First-principles data

Q: What does r²SCAN+rVV10 give for (CH4)8(CS2) in #1?
A: The magnetization M is 0.00 μB per atom.

Task: estimate the r²SCAN result for Hf2Zr7InC8Sb in P-6m2.
Answer: magnetization M 0.00 μB per atom

Task: estimate the r²SCAN result for Ca2Rh3Ir3B4 in #10.
Answer: magnetization M 0.00 μB per atom

Task: estimate the r²SCAN result for Bi2IrO6 in #136.
Answer: magnetization M 0.00 μB per atom

Task: estimate the r²SCAN result for TiRuO4 in #65.
Answer: magnetization M 0.00 μB per atom

Task: estimate the r²SCAN result for half-Heusler NbCoSb in #216.
Answer: magnetization M 0.33 μB per atom

Q: What does r²SCAN+U+rVV10 give for KGdCu2O4 in P4/mmm?
A: The magnetization M is 0.00 μB per atom.

Task: estimate the r²SCANh result for Be13C5N2 in P4/mmm.
Answer: magnetization M 0.00 μB per atom

Task: estimate the LDA result for ScCu4Al in #216.
Answer: magnetization M 0.00 μB per atom

Task: estimate the r²SCAN+rVV10 result for Al2Te2Se in Pm.
Answer: magnetization M 0.00 μB per atom

Q: What does r²SCAN give for Ti4Nb2N7 in #164?
A: The magnetization M is 0.00 μB per atom.

Q: What does r²SCAN+rVV10 give for BaHf6N8 in #25?
A: The magnetization M is 0.00 μB per atom.

Task: estimate the r²SCAN result for Ba3Ge2Se2 in #13.
Answer: magnetization M 0.00 μB per atom

Q: What does r²SCAN give for Li8NbO6 in #2?
A: The magnetization M is 0.00 μB per atom.

Task: estimate the r²SCAN+rVV10 result for AgGa3V2O10 in R-3m.
Answer: magnetization M 0.00 μB per atom

Task: estimate the r²SCAN result for NaAc3CdO6 in #160.
Answer: magnetization M 0.00 μB per atom